compound, theory, remark, reaction energy (each species adsorbed separately) [eV]
Ta(CH3C(CH2)CH3)(CH3)3Cl* dissociation to Ta(CH3)3Cl* and CH3C(CH2)CH3* on Al-terminated Al3Ta(110), RPBE//rev-vdW-DF2, this method puts whole depositions too far uphill, -1.47